Calculated properties

ordered ZnSnAs₀.₅PSb₀.₅ (P1) by SevenNet-0 (machine-learned potential) -> ΔH_mix relative to Zn₂Sn₂As₃Sb (C2) and Zn₂Sn₂P₃Sb (C2) -4.575 meV atom⁻¹
ordered ZnSnAsP₀.₅Sb₀.₅ (P1) by r2SCAN -> ΔH_mix relative to Zn₂Sn₂As₃Sb (C2) and Zn₂Sn₂P₃Sb (C2) -3.868 meV atom⁻¹